r²SCAN+rVV10 predicts that wurtzite AlN with Zn on 8.33% of the cation sites and Ti on 8.33% of the cation sites ((0001) film at -2% biaxial strain, one quasi-random Al40Zn4Ti4N48 cell) has a mass per unit volume of 3.685 g/cm3, an effective polar phonon frequency perpendicular to c of 672 cm-1 and an effective polar-mode frequency along the c-axis of 592 cm-1.

rev-vdW-DF2 predicts that the Langmuir–Hinshelwood step N2H4* + Br* → NH2NH* + HBr* on the (110) surface of Mo precovered with 5.3 Br per nm² (A = 1.12 nm²) (remark: this method missed its lab check on clean surfaces' barriers; the layer rearranges into a higher form than its reference, and a lower one may exist; a lower minimum lies just before the saddle) has an activation energy relative to the separately adsorbed reactants of 1.76 eV.

binary-encounter-Bethe (BEB) theory on Hartree-Fock orbitals with an ωB97M-V threshold predicts that gaseous InMeCl2 (name: dichloro(methyl)indium) (remark: not checked against measurements) has a total electron ionization cross section at 12 eV of 0.139 Å², a total electron ionization cross section at 15 eV of 1.62 Å², a total electron ionization cross section at 20 eV of 4.68 Å², a total electron ionization cross section at 30 eV of 8.60 Å², a total electron ionization cross section at 50 eV of 12.0 Å² and a total electron ionization cross section at 70 eV of 12.7 Å².

transition-state theory on ωB97M-V//r²SCAN+rVV10 gives the etch step (*O)SiF3 + HF(g) → *OH + SiF4(g) (HF breaking the last Si-O back bond, with a neighbouring group of the surface as the proton's relay; once the site has reacted with 2 HF) on SiO2(101) (α-cristobalite) with a surface hydroxyl density of 4.9 nm⁻² in the form of single silanols (cell area 1.63 nm²) (remark: r2SCAN+rVV10 missed its lab check on barriers) a common logarithm of the reaction frequency per free site in s⁻¹ at 250 °C, gas supplied at 1 Torr of -10.1, a common logarithm of the reaction frequency per free site in s⁻¹ at 600 °C, gas supplied at 1 Torr of -5.9, a log10 of the rate coefficient in s⁻¹ for crossing the activation barrier from the adsorbed state, 25 °C of -18.1, a log10 of the rate coefficient in s⁻¹ for crossing the activation barrier from the adsorbed state, 250 °C of -5.9 and a log10 of the rate coefficient in s⁻¹ for crossing the activation barrier from the adsorbed state, 600 °C of 0.5.

r²SCAN+rVV10 predicts that a C atom (bonded to 2 H and 2 C, and to Ru of the surface) of intact adsorbed 3-hexyne on pristine ruthenium (0001) substrate (adsorbate coverage of 0.99 per nm²) has a C-H bond length (min) of 1.10 Å, a longest C–H bond of 1.13 Å, a min. C-C bond distance of 1.51 Å, an upper end of the C–C bond-length range of 1.52 Å, an adsorbate–surface C–Ru bond length of 2.57 Å and a perpendicular height above the outermost heavy atom of the adsorbate-free substrate of 2.5 Å.

r²SCAN-D4//ωB97X-D3(BJ) gives the unimolecular gas-phase decomposition of Ir(CO)(NO) to Ir(NO) + CO (remark: not checked against measurements) a 0 K bond dissociation energy of 2.98 eV.

ωB97X-D3(BJ) gives the product complex of the gas-phase reaction Hf(CH3O)(MeCp)2(CH3) + cyclo[NHSiH2NHSiH2] → Hf(cyclo[NSiH2NHSiH2])(MeCp)2(CH3) + CH3OH (singlet; second reactant: a molecular model of a silazane ring of two Si; surface modeled: silicon nitride) (remark: a structure keeps a stray imaginary mode) a S − S(separated reactants) at 298 K and 1 bar of -177.9 J/(mol K).

r²SCAN gives an O atom (bonded to 2 In and 2 Ga; 3.68 Å from the defect) at an O vacancy holding two H (charge +2; as one H on metal and a hydroxyl; the missing O was bonded to 3 In and 1 Ga; nearest metals In at 2.1 Å, Ga at 2.1 Å, In at 2.4 Å, In at 2.6 Å and In at 3.3 Å) in amorphous In-Ga-O with In:Ga = 2:1 (remark: not checked against measurements; a learned potential made the glass; without the cell's charged background, about 0.2 eV higher per unit of positive charge; with the core hole its sign may differ) an O 1s binding energy shift in the initial-state approximation, relative to the O mean in the pristine film of 0.62 eV and an O 1s BE shift (initial state only, same atom, defective minus pristine) of 0.14 eV.